Compound  Space group  Theory  ε2^inter(3 eV)  ε2^inter(5 eV)
SrScPt₂In  I4̄m2, #119  r²SCAN  12  6.3